Pb2GeSiO8 [I-4]
functional: MACE-MPA-0+D3(BJ) (machine-learned potential)
formation energy: -1.7 eV/atom

Mo1 Se4 Ta1 [Cm], ultrathin sheet, 1 layer
functional: r2SCAN+rVV10
remark: doubtful: it includes the strain energy of another functional's geometry
formation energy: -0.7 eV/atom

Al2 Ni1 [P-3m1]
functional: DFT-LDA
formation energy: -0.3 eV/atom

zinc-blende SiGe [F-43m]
functional: DFT-LDA
remark: doubtful: it includes the strain energy of another functional's geometry
formation energy: 0.0 eV/atom

Ti6CN5 [C2/m]
functional: GGA-PBE
formation energy: -1.6 eV/atom

Ru2 Ta1 Ti1 [P4/mmm]
functional: PET-OMat-S (machine-learned potential)
formation energy: -0.5 eV/atom

SiGeN2O [P21]
functional: LAK
remark: doubtful: it includes the strain energy of another functional's geometry
formation energy: -1.3 eV/atom

ordered MgGe0.5Si0.5N2 [P2_1]
functional: r²SCAN
formation energy: -1.0 eV/atom